* HfO2 (Pca21), Ta on Hf's site next to Y on Hf's site: PBE0 complex binding energy (isolated defects minus complex) for (Ta(Hf)-Y(Hf))• formed from Ta(Hf)• + Y(Hf)× 0.13 eV, complex binding energy (isolated defects minus complex) for (Ta(Hf)-Y(Hf))× formed from Ta(Hf)• + Y(Hf)′ 0.28 eV, complex binding energy (isolated defects minus complex) for (Ta(Hf)-Y(Hf))′ formed from Ta(Hf)× + Y(Hf)′ 0.13 eV
* IGZO (P2/m), Hf(In)–Fᵢ complex, atomically ordered alloy: r2SCAN (remark: Hf_In–F_i can rearrange into a lower defect; F_i can rearrange into a lower defect) complex binding energy (isolated defects minus complex) for (Hf(In)-Fᵢ)× formed from Hf(In)• + Fᵢ′ 0.36 eV